DFT results

## Ru(10-15) with adsorbed CH3NH2
detailed balance with unit sticking on RPBE//rev-vdW-DF2 results
remark: the same calculation in rev-vdW-DF2 missed its lab check on binding energies
log10 k_des (s⁻¹) at 200 °C: 7.9
log10 k_des (s⁻¹) at 300 °C: 9.3
log10 k_des (s⁻¹) at 400 °C: 10.2

## MoCp(CO)2(NO) adsorbed on Mo(111)
detailed balance with unit sticking on optB88-vdW//rev-vdW-DF2 results
remark: the same calculation in rev-vdW-DF2 missed its lab check on binding energies
log10 k_des (s⁻¹) at 200 °C: -36.8
log10 k_des (s⁻¹) at 300 °C: -26.8
log10 k_des (s⁻¹) at 400 °C: -19.8

## MoF4* on tetragonal MoSi2(110) (Mo/Si termination)
detailed balance with unit sticking on r2SCAN+rVV10//rev-vdW-DF2 results
remark: the same calculation in rev-vdW-DF2 missed its lab check on binding energies
log10 k_des (s⁻¹) at 200 °C: -23.2
log10 k_des (s⁻¹) at 300 °C: -15.9
log10 k_des (s⁻¹) at 400 °C: -10.7

## CH(CH3)CH2CH2CH2CH2 ring adsorbed on Ir(111)
detailed balance with unit sticking on optB88-vdW//rev-vdW-DF2 results
remark: the same calculation in rev-vdW-DF2 missed its lab check on binding energies
log10 k_des (s⁻¹) at 200 °C: 7.4
log10 k_des (s⁻¹) at 300 °C: 9.1
log10 k_des (s⁻¹) at 400 °C: 10.2